Simulation summary

[optB88-vdW//rev-vdW-DF2] CN adsorbed on Al/Ru-terminated RuAl(110) (remark: the same calculation in rev-vdW-DF2 missed its lab check): formation energy (against CH4(g), NH3(g) and H2(g)) = 1.71 eV
[optB88-vdW//rev-vdW-DF2] CH3CHOH* on Ru(0001) with C5H5 preadsorbed at 1.9 nm⁻², supercell area of 1.59 nm² (remark: the same calculation in rev-vdW-DF2 missed its lab check on clean surfaces): formation energy (against CH4(g), H2O(g) and H2(g)) = 1.40 eV
[HSE06 hybrid DFT] interstitial O near the interface of amorphous Al2O3 on amorphous InGaZnO4, 6.0 Å into the amorphous InGaZnO4 from interface 2, bonded to 2 O at charge +2, bonded to 1 Ga + 3 In + 1 Zn at charge -2, Fermi level at the VBM of amorphous InGaZnO4, against O2 molecules (remark: one site in one model; the defect moves or rebonds away from this site; not checked against measurements): formation energy (charge 0) = 1.11 eV
[r2SCAN+rVV10//rev-vdW-DF2] Si-terminated NiSi2(111) with 2.6 Si per nm² preadsorbed plus adsorbed atomic H, supercell area of 1.15 nm² (remark: the same calculation in rev-vdW-DF2 missed its lab check on clean surfaces): formation energy (against H2(g)) = -0.51 eV, change in adsorption energy from the clean surface (positive if weaker) = -0.10 eV
[r2SCAN+rVV10//rev-vdW-DF2] CCH2NH2 on the mixed cobalt/silicon-terminated CoSi2 (110) surface (remark: the same calculation in rev-vdW-DF2 missed its lab check): formation energy (against CH4(g), NH3(g) and H2(g)) = 2.09 eV
[RPBE//rev-vdW-DF2] CCHCC adsorbed on Si-terminated HfSi(210) (axes b < c < a) (remark: the same calculation in rev-vdW-DF2 missed its lab check): formation energy (against CH4(g) and H2(g)) = 7.25 eV
[RPBE//rev-vdW-DF2] CH3C(CH)NC(CH2)NC(CH2)CH3 on Al/Cu-terminated η2-CuAl(001) (axis setting b < c < a) (remark: the same calculation in rev-vdW-DF2 missed its lab check): formation energy (against CH4(g), NH3(g) and H2(g)) = 10.22 eV
[HSE06 hybrid DFT] interstitial O in loosely packed, low-density amorphous InGaZnO4 (4.75 g/cm³), where the defect of charge 0 is a peroxide species, first O coordinated to Zn at 1.92 Å and In at 2.20 Å, second to In at 2.14 and 2.31 Å, E_F at the bottom of the conduction band, with respect to 1/2 O2 (remark: a learned potential made the glass; not checked against measurements, and a related check on crystals missed; one site in one model; includes a lasting rearrangement of the glass): formation energy (charge -2) = -0.92 eV
[rev-vdW-DF2] CH3CH2CH2CH2 on the Al/Cu-terminated (101) facet of the θ phase of CuAl2 (remark: this method missed its lab check): formation energy (against CH4(g) and H2(g)) = 2.05 eV
[r2SCAN+rVV10//rev-vdW-DF2] CH2* on Rh(111) with C5H5 preadsorbed at 1.9 nm⁻², supercell area of 1.57 nm² (remark: the same calculation in rev-vdW-DF2 missed its lab check on clean surfaces; the slab's lower magnetic state isn't used): formation energy (against CH4(g) and H2(g)) = 0.72 eV
[HISS] interstitial H near the interface of Hf0.5Zr0.5O2/SiO2 on Si(001), 0.7 Å into the amorphous SiO2 from interface 1, the upper (001) face of Si against SiO2, bonded to 2 Si at charge +1, bonded to 1 Si at charge -1, Fermi level at the VBM of Si, against H2 molecules (remark: one site in one model; its rebonding leaves an atom further out short of a bond; not checked against measurements): formation energy (charge 0) = 1.25 eV
[HISS] oxygen interstitial near the heterointerface of an amorphous HfO2 film on amorphous SiO2, amorphous HfO2 layer, 5.3 Å away from interface 1, bonded to 2 oxygen when the charge is +2 and to 3 hafnium when it is -2, Fermi level at the top of the valence band of amorphous HfO2, with respect to O2 molecules (remark: one site in one model; not checked against measurements): formation energy (charge +2) = -2.31 eV, formation energy (charge +1) = -0.35 eV, formation energy (charge -1) = 4.00 eV